Simulation summary

1. ordered Ta1.5Nb1.5Ir (Pmm2): SevenNet-0 (machine-learned potential) bulk modulus K 221 GPa
2. B2PAs (Pmc2_1), +2.4% (001) biaxial strain: HSE06 length of lattice vector a 3.346 angstrom, b lattice parameter 5.800 angstrom, lattice parameter c 5.402 angstrom, mass density 4.039 g/cm³, average nearest-neighbour interatomic distance 2.016 angstrom, minimum first-shell distance around As 2.080 angstrom